{"compound": "bare Ru(0001) surface", "system": "reaction Ru(C6H6)(chd) → C12H13Ru* + H* (by C-H scission; Ru(C6H6)(chd) = (benzene)(1,3-cyclohexadiene)ruthenium), 1.01 nm² of surface per supercell", "method": "rev-vdW-DF2//r2SCAN+rVV10", "remark": "not checked against measurements", "reaction energy (from the separated reactants to the adsorbed products, with the surface annealed) [eV]": -3.08}
{"compound": "the reaction CH3CCCCH2* + O* → CH3CCCCH* + OH* on Mo(110)", "method": "rev-vdW-DF2", "remark": "not checked against measurements", "reaction energy (each species adsorbed separately) [eV]": 0.39}
{"compound": "amorphous SiO2 with 4.1 OH/nm²", "system": "reaction [C2H3O2]* + Ru(dmbd)(CO)3 → [C2H3O2]Ru(dmbd)(CO)2* + CO (Ru(dmbd)(CO)3 = tricarbonyl(2,3-dimethylbutadiene)ruthenium) at a full inhibitor layer of acetic acid (bound by AcOH + OH* → C2H3O2* + H2O; 3.4 per nm²), less one molecule per cell,, 1.45 nm² of surface per supercell", "method": "optB88-vdW//r2SCAN+rVV10", "remark": "not checked against measurements; one patch of a glass that a learned potential made; the slab has a lower form", "reaction energy (from the separated reactants to the adsorbed products) [eV]": 0.36, "reaction energy (from the separated reactants to the separated products) [eV]": 0.61}